{"formula": "CsO3SeTl", "sg": "P-3m1, #164", "xc": "r²SCAN", "average QTAIM charge of Cs [e]": 0.86, "average QTAIM charge of Tl [e]": 0.80, "average QTAIM charge of Se [e]": 1.92, "average QTAIM charge of O [e]": -1.19}
{"formula": "Mn3Al4Cr2O12", "sg": "C2/m", "xc": "r2SCAN+U", "average QTAIM charge of Mn [e]": 1.49, "average QTAIM charge of Al [e]": 2.58, "average QTAIM charge of Cr [e]": 1.84, "average QTAIM charge of O [e]": -1.54}
{"formula": "C30H37NO6", "sg": "P1, #1", "xc": "r2SCAN+rVV10", "average QTAIM charge of C [e]": 0.22, "average QTAIM charge of H [e]": 0.04, "average QTAIM charge of O [e]": -1.18, "average QTAIM charge of N [e]": -1.00}
{"formula": "NaVOF4·H2O", "sg": "Pna21, #33", "xc": "r²SCAN", "average QTAIM charge of Na [e]": 0.91, "average QTAIM charge of V [e]": 2.46, "average QTAIM charge of O [e]": -0.96, "average QTAIM charge of H [e]": 0.63, "average QTAIM charge of F [e]": -0.68}
{"formula": "B4Rh4Tm", "sg": "P42/nmc, #137", "xc": "r²SCAN", "average QTAIM charge of Tm [e]": 1.81, "average QTAIM charge of Rh [e]": -0.35, "average QTAIM charge of B [e]": -0.11}
{"formula": "AlAu3Cu4", "sg": "P4/mmm, #123", "xc": "r²SCAN", "average QTAIM charge of Cu [e]": -0.04, "average QTAIM charge of Au [e]": -0.52, "average QTAIM charge of Al [e]": 1.75}
{"formula": "Li3Ga2", "sg": "R-3m", "xc": "r²SCAN", "average QTAIM charge of Li [e]": 0.84, "average QTAIM charge of Ga [e]": -1.26}
{"formula": "NbV2", "sg": "Fd-3m, #227", "xc": "r²SCAN", "average QTAIM charge of Nb [e]": 0.37, "average QTAIM charge of V [e]": -0.19}
{"formula": "Ba3Pd3Ge", "sg": "Cmcm", "xc": "r²SCAN", "average QTAIM charge of Ba [e]": 1.13, "average QTAIM charge of Pd [e]": -0.95, "average QTAIM charge of Ge [e]": -0.55}
{"formula": "Mg8SnZn2", "sg": "C2/m, #12", "xc": "r²SCAN", "average QTAIM charge of Mg [e]": 1.30, "average QTAIM charge of Zn [e]": -3.64, "average QTAIM charge of Sn [e]": -3.15}
{"formula": "Ti4TaIn3", "sg": "I4/mmm", "xc": "r²SCAN", "average QTAIM charge of Ti [e]": 0.96, "average QTAIM charge of Ta [e]": -0.94, "average QTAIM charge of In [e]": -0.96}
{"formula": "Ba6O17Ti4Y2", "sg": "P63/mmc, #194", "xc": "r²SCAN", "average QTAIM charge of Ba [e]": 1.59, "average QTAIM charge of Y [e]": 2.21, "average QTAIM charge of Ti [e]": 2.24, "average QTAIM charge of O [e]": -1.35}
{"formula": "C10H5F5Fe", "sg": "P21/m, #11", "xc": "r2SCAN+rVV10", "average QTAIM charge of Fe [e]": 0.78, "average QTAIM charge of C [e]": 0.21, "average QTAIM charge of H [e]": 0.10, "average QTAIM charge of F [e]": -0.68}
{"formula": "O2Si", "sg": "Cm, #8", "xc": "r²SCAN", "average QTAIM charge of Si [e]": 3.37, "average QTAIM charge of O [e]": -1.68}
{"formula": "FeMn2Rh3", "sg": "P4/mmm, #123", "xc": "r²SCAN", "average QTAIM charge of Mn [e]": 0.81, "average QTAIM charge of Fe [e]": 0.71, "average QTAIM charge of Rh [e]": -0.77}
{"formula": "LaAgAu", "sg": "Immm", "xc": "r²SCAN", "average QTAIM charge of La [e]": 1.58, "average QTAIM charge of Ag [e]": -0.55, "average QTAIM charge of Au [e]": -1.03}
{"formula": "As4FeIr", "sg": "P2/m, #10", "xc": "r²SCAN", "average QTAIM charge of Fe [e]": 0.33, "average QTAIM charge of Ir [e]": -0.25, "average QTAIM charge of As [e]": -0.02}
{"formula": "Cu2InS2Te", "sg": "Cc, #9", "xc": "r²SCAN", "average QTAIM charge of Cu [e]": 0.46, "average QTAIM charge of In [e]": 1.16, "average QTAIM charge of Te [e]": -0.35, "average QTAIM charge of S [e]": -0.86}
{"formula": "Ag2Au3Zn8", "sg": "C2/m, #12", "xc": "r²SCAN", "average QTAIM charge of Ag [e]": -0.30, "average QTAIM charge of Au [e]": -0.73, "average QTAIM charge of Zn [e]": 0.35}
{"formula": "LaCoRuO6", "sg": "P312", "xc": "r2SCAN+U", "average QTAIM charge of La [e]": 2.29, "average QTAIM charge of Co [e]": 1.58, "average QTAIM charge of Ru [e]": 2.22, "average QTAIM charge of O [e]": -1.02}
{"formula": "B12H12Pb", "sg": "P31c, #159", "xc": "r²SCAN", "average QTAIM charge of Pb [e]": 1.41, "average QTAIM charge of B [e]": 0.50, "average QTAIM charge of H [e]": -0.62}
{"formula": "Cs2GdScSe4", "sg": "P-3m1, #164", "xc": "r2SCAN+rVV10", "average QTAIM charge of Cs [e]": 0.76, "average QTAIM charge of Gd [e]": 1.85, "average QTAIM charge of Sc [e]": 1.84, "average QTAIM charge of Se [e]": -1.31}
{"formula": "Ag5Cu", "sg": "Cm, #8", "xc": "r²SCAN", "average QTAIM charge of Cu [e]": 0.11, "average QTAIM charge of Ag [e]": -0.02}
{"formula": "C4H8Br2O2Zn", "sg": "P21/c, #14", "xc": "r2SCAN+rVV10", "average QTAIM charge of Zn [e]": 1.14, "average QTAIM charge of H [e]": 0.08, "average QTAIM charge of C [e]": 0.42, "average QTAIM charge of O [e]": -1.12, "average QTAIM charge of Br [e]": -0.60}
{"formula": "CuFeZn", "sg": "Pbcm, #57", "xc": "r²SCAN", "average QTAIM charge of Fe [e]": 0.06, "average QTAIM charge of Cu [e]": -0.13, "average QTAIM charge of Zn [e]": 0.06}
{"formula": "La3Ru4Si12", "sg": "Cmce, #64", "xc": "r²SCAN", "average QTAIM charge of La [e]": 1.50, "average QTAIM charge of Ru [e]": -0.87, "average QTAIM charge of Si [e]": -0.08}
{"formula": "Ca3Cu8Ni", "sg": "R-3m, #166", "xc": "r²SCAN", "average QTAIM charge of Ca [e]": 1.32, "average QTAIM charge of Ni [e]": -0.71, "average QTAIM charge of Cu [e]": -0.41}
{"formula": "NbO5RbTi", "sg": "Pnma, #62", "xc": "r²SCAN", "average QTAIM charge of Rb [e]": 0.88, "average QTAIM charge of Ti [e]": 2.32, "average QTAIM charge of Nb [e]": 2.83, "average QTAIM charge of O [e]": -1.21}
{"formula": "Au3Lu", "sg": "Pmmn, #59", "xc": "r²SCAN", "average QTAIM charge of Lu [e]": 1.82, "average QTAIM charge of Au [e]": -0.61}
{"formula": "Au3SiV12", "sg": "Pmmm, #47", "xc": "r²SCAN", "average QTAIM charge of V [e]": 0.63, "average QTAIM charge of Au [e]": -2.03, "average QTAIM charge of Si [e]": -1.45}
{"formula": "Sc5Sb2As2", "sg": "Cmce", "xc": "r²SCAN", "average QTAIM charge of Sc [e]": 1.49, "average QTAIM charge of Sb [e]": -1.81, "average QTAIM charge of As [e]": -1.91}
{"formula": "NaPZn", "sg": "P4/nmm, #129", "xc": "r²SCAN", "average QTAIM charge of Na [e]": 0.83, "average QTAIM charge of Zn [e]": 0.58, "average QTAIM charge of P [e]": -1.41}